compound  symmetry  system  method  calculated band gap [eV]
Zr₄N₃  Cmmm  +2.4% biaxial strain in the (001) plane  r2SCAN+rVV10  0.00
AuPd₂AgSn₂  P3m1  -  HSE06  0.00